First-principles data

1. ZrTa7C4 in P3m1: HSEsol theoretical band gap 0.00 eV
2. Y-Rh-Sn compound Y3Rh2Sn in P4/mmm, tetragonal, (101) surface, 9.7 Å thin film: mBEEF (remark: doubtful: it includes the strain energy of another functional's geometry) surface energy 1.31 J/m²
3. Nb8Au in I4/mmm, (100) surface, 9.7 Å film: SOGGA (remark: doubtful: it includes the strain energy of another functional's geometry) surface energy 3.20 J/m²
4. Ag6Cu in R-3m, (11-20) surface, 4.3 Å film: HISS work function 4.24 eV